Computed values

r²SCAN on HSE06 geometries run on hexagonal La2O3 (P-3m1), N on O's site next to Sr on La's site, charge +3, spin 1/2, on the O site with 4 La at a mean 2.39 Å, about C1 symmetry, nucleus: La with 7 O at 2.34 to 2.78 Å, 3.78 Å from the atom with the most spin, mean of 2 alike (remark: the isotropic part lacks core polarization) finished: ¹³⁹La isotropic hyperfine coupling constant = 15.8 MHz, ¹³⁹La dipolar hyperfine term A_dip (A∥ = A_iso + 2A_dip) = 2.85 MHz